1. GaAl2N3 (Cm): a calculation of effective masses (r²SCAN on HSE06's structure, without spin-orbit coupling) VB1–VB2 splitting at the VBM 0.04 eV
2. Ga2AlN3 (Imm2): a calculation of effective masses (r²SCAN on HSE06's structure, without spin-orbit coupling) VB1–VB2 splitting at the VBM 0.04 eV
3. ordered Mg0.75Zn0.25S (P-43m): a calculation of effective masses (r²SCAN on HSE06's structure, without spin-orbit coupling) VB1–VB2 splitting at the VBM 0.00 eV
4. BaCaTi2O6 (Amm2): r²SCAN VB1–VB2 splitting at the VBM 0.80 eV, closest approach in energy of the top valence band to the next lower band around the VBM 0.61 eV, splitting between the spin-up and spin-down valence band maxima 0.00 eV
5. BaGaAlO4 (C2): a calculation of effective masses (r²SCAN on HSE06's structure, without spin-orbit coupling) VB1–VB2 splitting at the VBM 0.27 eV
6. Ga3AlN4 (Pm): a calculation of effective masses (r²SCAN on HSE06's structure, without spin-orbit coupling) VB1–VB2 splitting at the VBM 0.03 eV
7. gallium dibromide (Pnna): a calculation of effective masses (r²SCAN on HSE06's structure, without spin-orbit coupling) VB1–VB2 splitting at the VBM 0.13 eV
8. TlBr2 (Pnna): a calculation of effective masses (r²SCAN on HSE06's structure, without spin-orbit coupling) VB1–VB2 splitting at the VBM 0.06 eV
9. ordered Cd0.25Zn0.75O (P3m1): a calculation of effective masses (r²SCAN on HSE06's structure, without spin-orbit coupling) VB1–VB2 splitting at the VBM 0.00 eV
10. Ba2TiOF6 (C2/m): r²SCAN+U+rVV10 VB1–VB2 splitting at the VBM 0.05 eV
11. chlorine (Cmce): a calculation of effective masses (r²SCAN on HSE06's structure, without spin-orbit coupling) VB1–VB2 splitting at the VBM 0.15 eV
12. ZnCl2 (I-42d): a calculation of effective masses (r²SCAN on HSE06+D3's structure, without spin-orbit coupling) VB1–VB2 splitting at the VBM 0.02 eV
13. sodium hexathiohypodiphosphate (C2/m): a calculation of effective masses (r²SCAN on HSE06's structure, without spin-orbit coupling) VB1–VB2 splitting at the VBM 0.34 eV
14. Li2Ti4O9 (P-3c1): a calculation of effective masses (r²SCAN on HSE06's structure, without spin-orbit coupling) VB1–VB2 splitting at the VBM 0.00 eV
15. Ga2S5 (C2/c): a calculation of effective masses (r²SCAN on HSE06+D3's structure, without spin-orbit coupling) VB1–VB2 splitting at the VBM 0.00 eV
16. MgTiN2 (I4_1/amd): a calculation of effective masses (r²SCAN on HSE06's structure, without spin-orbit coupling) VB1–VB2 splitting at the VBM 0.04 eV
17. HfSnO4 (Cmmm): a calculation of effective masses (r²SCAN on HSE06's structure, without spin-orbit coupling) VB1–VB2 splitting at the VBM 0.62 eV
18. K2GeF6 (P-3m1): a calculation of effective masses (r²SCAN on HSE06's structure, without spin-orbit coupling) VB1–VB2 splitting at the VBM 0.03 eV
19. Hf3SnO8 (P2): a calculation of effective masses (r²SCAN on HSE06's structure, without spin-orbit coupling) VB1–VB2 splitting at the VBM 0.08 eV